DFT results

DFT (r2SCAN) run on S4Sc3 (C2/m) finished: C_abs/V of a small sphere in water (400–700 nm) = 3.2 μm²/μm³, C_abs/V of a small sphere in water (700–1350 nm) = 19 μm²/μm³
DFT (r2SCAN) run on LiYS2 (R-3m) finished: bulk/shear modulus ratio = 1.65, longitudinal speed of sound = 5.33 km/s, transverse sound velocity = 3.09 km/s, average sound velocity = 3.43 km/s, characteristic Debye temperature Θ = 373 K, glass limit of κ_lat = 0.86 W/m·K
DFT (r2SCAN) run on AcAlF6 (R-3m) finished: formation energy from the elements = -4.22 eV/atom
DFT (r2SCAN) run on AlHfSc6 (P4/mmm) finished: maximum integrated spin magnetization within an atomic sphere = 0.24 μB
r2SCAN+rVV10 run on Dy2HoIn3Te6 (C2/m) (remark: 4f levels left out) finished: bandgap calculated with spin–orbit coupling (SOC) = 0.00 eV
DFT (r2SCAN) run on Lu2O5Ti (Cmcm) finished: hull distance = 64 meV/atom, atomization energy per atom = 7.08 eV/atom, calculated density = 7.15 g/cm^3
r2SCAN+rVV10 shifted to the HSE06 gap run on LiBr·H2O (Pmma) finished: static index of refraction (electronic only) = 1.70, high-frequency dielectric constant = 2.87, real part of the complex refractive index at 589 nm = 1.72, long-wavelength birefringence = 0.077, double refraction for 589 nm light = 0.082, Vd = 43
DFT (r2SCAN) run on Fe2Pt3Rh3 (Pmmm) finished: number of 3d electrons per iron atom in filled states = 6.4, iron 3d band centre (filled states only, Fermi level at zero) = -3.87 eV, number of 4d electrons per rhodium atom in filled states = 8.3, rhodium 4d band centre (filled states only, Fermi level at zero) = -2.76 eV, number of 5d electrons per platinum atom in filled states = 8.9, platinum 5d band centre (filled states only, Fermi level at zero) = -3.86 eV